At the PBEsol ΔSCF on r²SCAN+rVV10 geometries level, a C atom (bonded to 3 H and Si; one of 3 alike) of intact adsorbed SiHMe3 on amorphous SiO₂ after drying, with 1.4 free OH/nm² and exposed, strained Si centers (coverage 0.69 per nm²) (remark: not checked against measurements; one small patch, and a learned potential made the glass; the surface is metastable, as it has a lower form; at best metastable, as a reacted form is lower) shows a core-level C 1s binding-energy shift (relative to C bonded to 3 H and Si in gaseous SiHMe3) of 0.48 eV.

According to RPBE ΔSCF on r²SCAN+rVV10 geometries, a C atom (bonded to 3 F and C; C-F 1.33 to 1.38 Å, C-C 1.50 Å) of intact adsorbed hexafluoroacetylacetone (enol) on bare Mo(110) (coverage 0.89 per nm²) (remark: not checked against measurements) has a core-level C 1s binding-energy shift (relative to C bonded to 3 F and C in gaseous Hhfac, 1.34, 1.34, 1.34 and 1.52 Å from its heavy neighbours, after adding the adsorbate-free surface's work function) of -2.62 eV.

According to r²SCAN ΔSCF on r²SCAN+rVV10 geometries, a C atom (in C4H10Al; bonded to 3 H and C; one of 2 alike) of reacted AlEt3 (split into C4H10AlCl (with Cl from the slab, with no bond to the surface) and C2H5 (on Si)) on chlorine-passivated Si(100)-2×1 surface with a single Cl on every dimer atom (coverage 0.85 per nm²) (remark: not checked against measurements; other products may be lower) has a C 1s CLS (zero at C attached to 3 H and C in gas-phase AlEt3) of -0.92 eV, an initial-state part of the C 1s shift (relative to C bonded to 3 H and C in gaseous AlEt3) of 0.19 eV and a final-state (screening) part of the C 1s shift (relative to C bonded to 3 H and C in gaseous AlEt3) of -1.11 eV.

At the PBEsol ΔSCF on r²SCAN+rVV10 geometries level, a C atom (bonded to N and 2 C; 2.1 Å above the adsorbate-free surface's top heavy atom) of intact adsorbed benzotriazole on Ru(0001), with a quarter layer of O in hcp hollows (2×2) (coverage 0.99 per nm²) (remark: not checked against measurements) shows a core-level C 1s binding-energy shift (relative to C bonded to N and 2 C in gaseous benzotriazole, 1.38, 1.40 and 1.41 Å from its heavy neighbours, after adding the adsorbate-free surface's work function) of -0.55 eV.

At the HSE06 ΔSCF on r²SCAN+rVV10 geometries level, a C atom (in C8H11O2Si; bonded to 2 C and Si) of the adsorbed product of the step O-H* + SiPh(OMe)3 → O-SiPh(OMe)2* + MeOH on hydroxyl-covered monoclinic HfO₂(1̄11) with OH densities of 2.3 nm⁻² (terminal) and 2.3 nm⁻² (bridging) (coverage 0.76 per nm²) (remark: not checked against measurements; the product may have lower forms) shows a core-level C 1s binding-energy shift (relative to C bonded to 2 C and Si in gaseous SiPh(OMe)3) of -0.91 eV.

At the PBEsol ΔSCF on r²SCAN+rVV10 geometries level, a C atom (in C2H5S; bonded to 2 H, C and S) of the adsorbed product of the step OH* + EtSH → SEt* + H2O on hydroxylated α-Al₂O₃(0001) (15.3 bridging OH/nm²) (coverage 0.73 per nm²) (remark: not checked against measurements; the product may have lower forms) shows a core-level C 1s binding-energy shift (relative to C bonded to 2 H, C and S in gaseous EtSH) of -2.36 eV.

At the RPBE ΔSCF on r²SCAN+rVV10 geometries level, a C atom (in CH3N; bonded to 3 H and N) of the adsorbed product of the step NMe2* → NMe* + CH3* (earlier: NMe2 is adsorbed alone) on bare Ir(111) slab (coverage 0.98 per nm²) (remark: not checked against measurements; the product may have lower forms) shows a core-level C 1s binding-energy shift (relative to C bonded to 3 H and N in gaseous HNMe2, after adding the adsorbate-free surface's work function) of -0.97 eV.